Simulation summary

crystal & symmetry & method & bulk modulus B$_{0}$ [GPa] \\
\hline
Sc$_{3}$Cu$_{3}$Se$_{4}$S$_{2}$ & Cm & DFT (r2SCAN) & 80 \\
Mg$_{3}$ZnIn$_{4}$As$_{4}$Se$_{4}$ & R3m & PET-OMat-S (machine-learned potential) & 47 \\
ScPd5Zn4 & P4/mmm & DFT-PBEsol & 154 \\
MnFePd$_{2}$Ni$_{4}$ & Pm & MACE-MPA-0 (machine-learned potential) & 177 \\
AgCd$_{2}$BSe$_{4}$ & I$\bar{4}$ & DFT-PBEsol & 65 \\
Rb$_{2}$AsOF$_{5}$ & I4mm & DFT-PBEsol & 18 \\
IrIn$_{6}$Se$_{2}$S & P1 & DFT (r2SCAN) & 30 \\
Cs$_{4}$KH$_{5}$ & R$\bar{3}$m & PET-OMat-S (machine-learned potential) & 10 \\
RuSn$_{2}$ & I4/mcm & hybrid DFT (HSE06) & 141 \\
NaCa3Ta4N8 & R-3m & PET-MAD-S 1.6 (machine-learned potential) & 197 \\
Ba$_{3}$RuFe$_{2}$O$_{9}$ & P$\bar{3}$m1 & SevenNet-0 (machine-learned potential) & 112 \\
FePt$_{3}$Ni$_{4}$ & Immm & SevenNet-0 (machine-learned potential) & 210 \\
Al$_{2}$AsSb & Pmc2$_{1}$ & PET-MAD-S 1.6 (machine-learned potential) & 59 \\
Hf$_{5}$SnSb$_{2}$ & I4/mcm & SevenNet-l3i5 (machine-learned potential) & 121 \\
AgInSe$_{2}$O$_{8}$ & C2/m & DFT-PBEsol & 38 \\
Rb$_{2}$NaAs & P6$_{3}$/mmc & DFT-PBEsol & 15 \\
V4Ni2P3 & Amm2 & DFT-PBEsol & 233 \\
Mg$_{4}$Pt$_{4}$ZnIn$_{3}$ & P$\bar{4}$3m & DFT (r2SCAN) & 91 \\
KMgCuSe$_{2}$ & P2/c & DFT-PBEsol & 19 \\
Mg$_{4}$In$_{2}$N & I4$_{1}$/amd & MACE-MPA-0 (machine-learned potential) & 59 \\
ZrNb3Ta2Au4 & Amm2 & PET-MAD-S 1.6 (machine-learned potential) & 148 \\
MnSi2 & I4/mmm & DFT (r2SCAN) & 204 \\
Ti5Pt4Pd & P4/mmm & EAM (force field) & 152 \\
Mg$_{4}$Pt$_{5}$Cu & P4/mmm & DFT-PBEsol & 150 \\
MoNi$_{2}$Si$_{3}$ & R3m & MACE-MPA-0 (machine-learned potential) & 173 \\
Ba$_{4}$Sn$_{3}$GeO$_{12}$ & P1 & SevenNet-0+D3(BJ) (machine-learned potential) & 48 \\
Mg3Pd3Ga2 & Cmcm & MACE-MPA-0 (machine-learned potential) & 76 \\
TiTaNbRu$_{3}$ & P4mm & PET-MAD-S 1.6 (machine-learned potential) & 180 \\
Ni$_{2}$MnFe & C2 & SevenNet-0 (machine-learned potential) & 100 \\
Fr$_{3}$K$_{2}$AgP$_{2}$ & R$\bar{3}$m & DFT-PBEsol & 19 \\
tellurium disulfide & C2 & r²SCAN+D3(BJ) & 18 \\
VSn$_{2}$ & P6$_{2}$22 & DFT-PBEsol & 107 \\